DFT results

| compound | symmetry | case | theory | N–O–Si bond angle [°] |
|---|---|---|---|---|
| beta-Si3N4 | P63/m | interstitial O, charge +1, C1 symmetry, atom: the defect's O, with 1 N and 1 Si as neighbours | r2SCAN meta-GGA | 131 |